Computed values

| formula | case | functional | d<sub>TS</sub>(S–H) of the bond cleaved in the reaction [Å] | lower limit on the imaginary-mode wavenumber at the TS [1/cm] | ΔE<sub>ZPE</sub> of the transition state with respect to the isolated reactants [eV] |
|---|---|---|---|---|---|
| Cu(111) (clean surface) | reaction BuSH → SBu* + H* (by S-H scission; BuSH = butanethiol), cell footprint 0.88 nm² | r²SCAN+rVV10 | 1.67 | 911 | -0.14 |